Crystal	Space group	Theory	Magnetic moment per atom [Bohr magnetons per atom]
Ba2FeLi	R3m, #160	SCAN+rVV10	0.0